Calculated properties

zinc-blende GaSb (F-43m), Ba on Ga's site by HSE06 (remark: not checked against measurements) => upper limit of the stable charge-state range 1 e, lowest charge state that is stable -1 e
ordered GeSe$_{0.75}$S$_{0.25}$ (P-1, triclinic), Na$_{\mathrm{Ge}}$, an ordered alloy, on the 2i site with 1 S + 2 Se neighbours at a mean 2.53 Å by r2SCAN+rVV10 with HSE06 band edges (remark: this method missed its lab check) => upper limit of the stable charge-state range 0.00 e, lowest charge state that is stable -1 e
MgZn7Se8 (F-43m), B on Zn's site, an ordered alloy, on the 24g site with 4 Se neighbours at a mean 2.46 Å by r2SCAN with HSE06 band edges (remark: this method missed its lab check) => upper limit of the stable charge-state range 1 e, lowest charge state that is stable 0.00 e
2H-molybdenum(IV) selenide, vanadium on the Mo site by HSE06 (remark: this method missed its lab check) => upper limit of the stable charge-state range 0.00 e, lowest charge state that is stable -1 e